CH₃C(C)CHC(CH₃)CHO/Ru(0001) adsorption system
functional: rev-vdW-DF2
nearest-neighbour C_ads–Ru_surf distance: 1.98 Å
nearest-neighbour O_ads–Ru_surf distance: 2.14 Å
longest C–C bond in the adsorbed species: 1.52 Å
C–O bond length in the adsorbate: 1.35 Å

the reaction TiI2* + H* → TiI* + HI* on Al-terminated γ-TiAl(110)
functional: rev-vdW-DF2
remark: this method missed its lab check; only an estimate, as no saddle converged
activation barrier with respect to the separately adsorbed reactants: 2.36 eV

wurtzite AlN [P63mc], As on N's site, charge +2, spin 1, about Cs symmetry, nucleus: Al with 3 N at 1.83 to 1.85 Å and 1 As at 2.37 Å, 2.37 Å from the atom with the most spin, mean of 2 alike
functional: PBEsol on HSE06 geometries
remark: the isotropic part lacks core polarization
isotropic component of the aluminum-27 hyperfine interaction: -2.51 MHz
b(²⁷Al) = (A_∥ − A_iso)/2: 4.51 MHz

atomic silicon adsorbed as a layer on Rh(111), supercell area of 1.01 nm²
functional: rev-vdW-DF2
average formation energy per adsorbate with respect to SiH₄ and H₂ gases, 13.9 adsorbates/nm²: -1.07 eV
average formation energy per adsorbate with respect to SiH₄ and H₂ gases, 15.9 adsorbates/nm²: -0.95 eV

ruthenium–palladium neutral-atom pair in isolation, lowest electronic state found, positive when Pd carries the partial positive charge
functional: scalar-relativistic r²SCAN
dipole moment μ at an interatomic distance of 1.4 Å: -0.33 D
dipole moment μ at an interatomic distance of 1.5 Å: -1.50 D
dipole moment μ at an interatomic distance of 1.6 Å: -1.11 D
dipole moment μ at an interatomic distance of 1.8 Å: -0.53 D
dipole moment μ at an interatomic distance of 2 Å: -0.48 D
dipole moment μ at an interatomic distance of 2.2 Å: -0.51 D

TiN(001)/a-HfO₂/TiN(001) stack with 5.2 extra O atoms per nm², added F atom (bonded to 4 Ti at 2.23 to 2.31 Å; in the electrode's outer plane) at F on N's site (in the electrode's outer plane) in a stack
functional: LAK ΔSCF on r²SCAN geometries
remark: atoms' shifts narrowly missed their lab check; one small model of the interface; the stack has a lower, rebuilt form; includes a wider rearrangement of the stack; atoms move off their sites; the oxide's binding energies are probably too high
F 1s core-level binding energy referenced to E_F and calibrated against one experimental peak: 685.69 eV

acetic acid adsorbed on dried amorphous SiO2, with strained, exposed Si and 1.4 free OH per nm², undissociated, 0.69 molecules/nm²
functional: RPBE-D3//r²SCAN+rVV10
remark: the same calculation in r2SCAN+rVV10 missed its lab check; one small patch, and a learned potential made the glass; the surface is metastable, as it has a lower form; at best metastable, as a reacted form is lower in r2SCAN+rVV10
binding energy to the surface (negative if bound): -1.16 eV

TaP [I41md], free-standing 1.2 nm diameter [100] nanowire, 24 atoms per repeat, as Ta12P12, in a competing spin state with moments of up to 0.3 μB that sum to 0.02 μB
functional: RPBE on rescaled r²SCAN geometries
remark: functionals differ widely on its moments
ΔE per 24-atom cell with respect to the magnetic configuration with moments of up to 0.23 μB totalling 0.48 μB: 0.018 eV

gas-phase reaction BMe2(NiPr2) → BMe2(NHiPr) + propene
functional: CCSD(T)//PBE0-D3(BJ)
remark: not checked against measurements
reaction enthalpy at 298 K: 50.0 kJ mol⁻¹

clean Ge(001)-(2×1) surface, ε_xx = ε_yy = −3.0%, neutral P atom on Ge's site, 1.20 nm² supercell
functional: rev-vdW-DF2//r²SCAN+rVV10
remark: r2SCAN+rVV10 missed its lab check
E_seg(9→1), top layer, negative = favourable: -1.12 eV
E_seg(9→2), negative = favourable: -0.48 eV
segregation energy to the 3rd atomic layer from the 9th, between the dimer rows (negative = energetically favored): -0.12 eV
segregation energy to the 3rd atomic layer from the 9th, under a dimer row (negative = energetically favored): -0.53 eV
E(layer 4, between dimer rows) − E(layer 9): -0.13 eV
E_seg(9→4), site below a dimer row, negative = favourable: -0.42 eV

non-crystalline In–Ga–Zn oxide with [In]:[Ga]:[Zn] = 1:2:1, Zn atom (bonded to 4 O; 3.64 Å from the defect) at an O vacancy (charge +2; the missing O was bonded to 1 In, 1 Ga and 1 Zn; nearest metals Zn at 2.1 Å, Ga at 2.7 Å, In at 2.9 Å, Zn at 3.4 Å and Ga at 3.5 Å)
functional: r2SCAN
remark: such values missed their lab check; a learned potential made the glass; includes a lasting rearrangement of the glass
zinc-67 quadrupolar coupling C_Q: 19.6 MHz
η (EFG): 0.70

(2×1)-reconstructed Si(100) carrying one H on every dimer atom, etch step (*Ge)(*Si)(*SiH)SiF + HF(g) → (*Ge)(*SiH)SiF2 + *SiH (HF breaking the Si-Si back bond; Ge in place of one of the site's Si neighbours), 1.18 nm² supercell
functional: r²SCAN+rVV10
remark: not checked against measurements
reactant adsorption energy before reaction (negative means binding): -0.38 eV
product energy with respect to the separated reactants: -0.90 eV